Computed values

When Bi6CdO4(PO4)4 (P-1) is calculated with r²SCAN, the volume is 13 Å³/atom.